r²SCAN predicts that CrS2H [Pnma] has an unsigned quadrupole coupling constant (QCC) of H of 0.118 MHz and a frequency of the uppermost H NQR line of 0.089 MHz.

r²SCAN+rVV10 predicts that Np2LiKSe4 [Cmcm] has an unsigned quadrupole coupling constant (QCC) of Li of 0.052 MHz and a frequency of the uppermost Li NQR line of 0.027 MHz.

r²SCAN gives ZnIr2MgSc4 [R-3m] an unsigned quadrupole coupling constant (QCC) of Zn of 1.60 MHz and a frequency of the uppermost Zn NQR line of 0.480 MHz.

r²SCAN predicts that Zn3AuRhNiZr3 [P-6] has an unsigned quadrupole coupling constant (QCC) of Ni of 23.5 MHz, a frequency of the uppermost Ni NQR line of 11.8 MHz, a Vzz at the Rh nucleus of 15.7 ×10²¹ V/m², a quadrupole asymmetry parameter for rhodium of 0.00, a Vzz at the Zn nucleus of 2.58 ×10²¹ V/m² and a quadrupole asymmetry parameter for zinc of 0.95.

r²SCAN predicts that CuPd9V2 [P4/mmm] has an unsigned quadrupole coupling constant (QCC) of Cu of 4.13 MHz and a frequency of the uppermost Cu NQR line of 2.07 MHz.

r²SCAN gives Au8Cu2Mg [C2/m] an unsigned quadrupole coupling constant (QCC) of Cu of 3.90 MHz and a frequency of the uppermost Cu NQR line of 1.95 MHz.

r²SCAN gives AlMgLa2 [P4/mmm] an unsigned quadrupole coupling constant (QCC) of Mg of 2.96 MHz, a frequency of the uppermost Mg NQR line of 0.889 MHz, a Vzz at the Al nucleus of -1.44 ×10²¹ V/m², a quadrupole asymmetry parameter for aluminum of 0.00, an unsigned quadrupole coupling constant (QCC) of Al of 5.11 MHz and a frequency of the uppermost Al NQR line of 1.53 MHz.

r²SCAN+rVV10 predicts that C14H18BrNO3S [P-1] has an unsigned quadrupole coupling constant (QCC) of S of 7.09 MHz, a frequency of the uppermost S NQR line of 3.55 MHz, a Vzz at the Br nucleus of 71.4 ×10²¹ V/m², a quadrupole asymmetry parameter for bromine of 0.03, an unsigned quadrupole coupling constant (QCC) of Br of 533 MHz and a frequency of the uppermost Br NQR line of 267 MHz.

r²SCAN gives AlAgLa2 [P4/mmm] an unsigned quadrupole coupling constant (QCC) of Al of 6.23 MHz and a frequency of the uppermost Al NQR line of 1.87 MHz.

r²SCAN gives V2Sc2Ge2N [I4/mmm] an unsigned quadrupole coupling constant (QCC) of V of 11.1 MHz, a frequency of the uppermost V NQR line of 2.37 MHz, a Vzz at the Ge nucleus of 0.82 ×10²¹ V/m², a quadrupole asymmetry parameter for germanium of 0.41, an unsigned quadrupole coupling constant (QCC) of Ge of 3.89 MHz and a frequency of the uppermost Ge NQR line of 0.640 MHz.

r²SCAN predicts that CsSbF6 [R-3m] has an unsigned quadrupole coupling constant (QCC) of Sb of 18.5 MHz, a frequency of the uppermost Sb NQR line of 5.55 MHz, a Vzz at the F nucleus of 15.2 ×10²¹ V/m² and a quadrupole asymmetry parameter for fluorine of 0.07.

r²SCAN+U+rVV10 gives MnRbCsBr4 [P2_1/m] an unsigned quadrupole coupling constant (QCC) of Rb of 9.36 MHz, a frequency of the uppermost Rb NQR line of 5.02 MHz, a Vzz at the Mn nucleus of -1.04 ×10²¹ V/m², a quadrupole asymmetry parameter for manganese of 0.89, an unsigned quadrupole coupling constant (QCC) of Mn of 8.29 MHz and a frequency of the uppermost Mn NQR line of 2.23 MHz.

r²SCAN+rVV10 predicts that TcNaH2Cl8 [C2/m] has an unsigned quadrupole coupling constant (QCC) of Tc of 18.2 MHz, a frequency of the uppermost Tc NQR line of 3.01 MHz, a Vzz at the H nucleus of 2.28 ×10²¹ V/m², a quadrupole asymmetry parameter for hydrogen of 0.02, an unsigned quadrupole coupling constant (QCC) of H of 0.158 MHz and a frequency of the uppermost H NQR line of 0.119 MHz.

r²SCAN+rVV10 predicts that C16H22Br2N2 [P-1] has an unsigned quadrupole coupling constant (QCC) of Br of 22.0 MHz and a frequency of the uppermost Br NQR line of 11.5 MHz.

r²SCAN+rVV10 predicts that LaSrI4 [C2/c] has an unsigned quadrupole coupling constant (QCC) of La of 42.7 MHz and a frequency of the uppermost La NQR line of 8.93 MHz.

r²SCAN gives TaCuBa2S5 [Cmc2_1] an unsigned quadrupole coupling constant (QCC) of Ta of 2902 MHz and a frequency of the uppermost Ta NQR line of 621 MHz.

r²SCAN gives GaIn4Mg3 [I4/mmm] an unsigned quadrupole coupling constant (QCC) of Ga of 6.21 MHz and a frequency of the uppermost Ga NQR line of 3.10 MHz.

r²SCAN gives Ru3HfSc2Si3 [Amm2] an unsigned quadrupole coupling constant (QCC) of Hf of 364 MHz and a frequency of the uppermost Hf NQR line of 73.5 MHz.

r²SCAN predicts that PuLiOTe [P4/nmm] has an unsigned quadrupole coupling constant (QCC) of O of 0.654 MHz, a frequency of the uppermost O NQR line of 0.195 MHz, a Vzz at the Te nucleus of 3.26 ×10²¹ V/m² and a quadrupole asymmetry parameter for tellurium of 0.18.

r²SCAN predicts that LaCoPO [P4/nmm] has an unsigned quadrupole coupling constant (QCC) of Co of 42.2 MHz, a frequency of the uppermost Co NQR line of 9.05 MHz, a Vzz at the P nucleus of -0.39 ×10²¹ V/m², a quadrupole asymmetry parameter for phosphorus of 0.00, a Vzz at the O nucleus of 1.37 ×10²¹ V/m² and a quadrupole asymmetry parameter for oxygen of 0.00.

r²SCAN gives GaPd2Sc [P6_3/mmc] an unsigned quadrupole coupling constant (QCC) of Pd of 55.7 MHz, a frequency of the uppermost Pd NQR line of 16.7 MHz, a Vzz at the Ga nucleus of 10.1 ×10²¹ V/m², a quadrupole asymmetry parameter for gallium of 0.00, an unsigned quadrupole coupling constant (QCC) of Ga of 41.7 MHz and a frequency of the uppermost Ga NQR line of 20.8 MHz.

r²SCAN predicts that MnTi2B2 [P4/mbm] has an unsigned quadrupole coupling constant (QCC) of Mn of 32.9 MHz, a frequency of the uppermost Mn NQR line of 9.87 MHz, a Vzz at the B nucleus of 0.30 ×10²¹ V/m², a quadrupole asymmetry parameter for boron of 0.73, an unsigned quadrupole coupling constant (QCC) of B of 0.293 MHz and a frequency of the uppermost B NQR line of 0.159 MHz.

r²SCAN predicts that ZnZrMg2 [Pmma] has an unsigned quadrupole coupling constant (QCC) of Zn of 10.5 MHz and a frequency of the uppermost Zn NQR line of 2.92 MHz.

r²SCAN predicts that Ti3Pd2Zn2 [R-3m] has an unsigned quadrupole coupling constant (QCC) of Zn of 6.99 MHz and a frequency of the uppermost Zn NQR line of 2.10 MHz.